formula  space group  case  method  remark  result
Ta4W3  Cm  (010) surface plane, 4.8 Å film  r²SCAN  -  density of states within about 0.2 eV of the Fermi level 0.762 states/eV per atom
ScIrGa2  Cmcm  -  r2SCAN+rVV10  -  density of states within about 0.2 eV of the Fermi level 0.558 states/eV per atom
LaYAgZn  P4mm  (110) surface plane, 10.2 Å film  r²SCAN  -  density of states within about 0.2 eV of the Fermi level 0.914 states/eV per atom
HfRuFeGa  F-43m  (110) surface plane, 8.6 Å film  HSE  doubtful: the cells may be in different spin or electronic states, so their differences needn't come from the stated change  density of states within about 0.2 eV of the Fermi level 0.193 states/eV per atom; spin polarisation near the Fermi level 87.42 %; largest spin moment on one atom 3.115 μB
VCrFeSi  F-43m  (110) surface, 6.0 Å film  rMS-RPBEl  doubtful  density of states within about 0.2 eV of the Fermi level 0.712 states/eV per atom; spin polarisation near the Fermi level -44.02 %; largest spin moment on one atom 2.789 μB
Ti5Pd  Cmmm  -  r²SCAN  -  density of states within about 0.2 eV of the Fermi level 1.237 states/eV per atom
ZrTa3Al2C2  P3m1  (11-20) surface plane, 7.8 Å film  HISS  -  density of states within about 0.2 eV of the Fermi level 0.332 states/eV per atom
YScAgCu  -  slab model of the (110) surface, about 10 Å thick, with La for the outermost Y  optB88-vdW  -  density of states within about 0.2 eV of the Fermi level 0.967 states/eV per atom
CrIr5  P-62m  -  r2SCAN-L  -  density of states within about 0.2 eV of the Fermi level 0.845 states/eV per atom
Pd4SiP  I41/amd  (110) surface plane, 4.0 Å film  r²SCAN  -  density of states within about 0.2 eV of the Fermi level 0.501 states/eV per atom
Sc7Co2S2  Imm2  (010) surface, 13.5 Å film  r2SCAN+rVV10  -  density of states within about 0.2 eV of the Fermi level 0.868 states/eV per atom
In2GaTe3  C2/m  (100) surface plane, 6.4 Å film  DFT-LDA  -  density of states within about 0.2 eV of the Fermi level 0.436 states/eV per atom
La2PdCu  Amm2  (010) surface plane, 7.9 Å film  vdW-DF2  -  density of states within about 0.2 eV of the Fermi level 0.982 states/eV per atom
Ta3Ag2  -  slab model of the (110) surface, about 7 Å thick, with Cd for the outermost Ag  HSE  -  density of states within about 0.2 eV of the Fermi level 0.634 states/eV per atom
TiWN  I41md  (110) surface, 8.9 Å film  v2-sregTM  -  density of states within about 0.2 eV of the Fermi level 0.751 states/eV per atom
V5GaAl2  -  slab model of the (100) surface, about 9 Å thick ({110} on the underlying tetragonal axes)  r²SCAN  -  density of states within about 0.2 eV of the Fermi level 0.797 states/eV per atom
LaPdP  P63/mmc  -  GGA-PBEsol  -  density of states within about 0.2 eV of the Fermi level 0.350 states/eV per atom
BaAu3Si  I4mm  (100) surface plane, 4.7 Å film  GGA-PBEsol  -  density of states within about 0.2 eV of the Fermi level 0.581 states/eV per atom
HfRhAl  Pnma  (100) surface plane, 12.6 Å film  r²SCAN  -  density of states within about 0.2 eV of the Fermi level 0.473 states/eV per atom
SrPd2InSn  P4/nmm  -  vdW-DF-C09  -  density of states within about 0.2 eV of the Fermi level 0.557 states/eV per atom
BaIr4Si4  I4/m  -  GGA-PBEsol  -  density of states within about 0.2 eV of the Fermi level 0.327 states/eV per atom; shear modulus (Hill average) 60.52 GPa; Young's modulus (Hill average) 162.7 GPa; elastic constant C11 229.5 GPa; elastic constant C12 149.3 GPa; elastic constant C13 137.9 GPa
Au2In3  -  slab model of the (0001) surface, about 13 Å thick, with Cu for the outermost In  r²SCAN  -  density of states within about 0.2 eV of the Fermi level 0.322 states/eV per atom
VZrCN  R-3m  -  GGA-PBEsol  -  density of states within about 0.2 eV of the Fermi level 0.475 states/eV per atom; shear modulus (Hill average) 153.4 GPa; Young's modulus (Hill average) 389.2 GPa; elastic constant C11 499.3 GPa; elastic constant C12 151.5 GPa; elastic constant C13 187.4 GPa
Co2Pt2NiAl  -  slab model of the (010) surface, about 7 Å thick (on the ordered crystal's own axes), with Cu for the outermost Al  HISS  -  density of states within about 0.2 eV of the Fermi level 0.223 states/eV per atom; spin polarisation near the Fermi level -1.59 %; largest spin moment on one atom 2.556 μB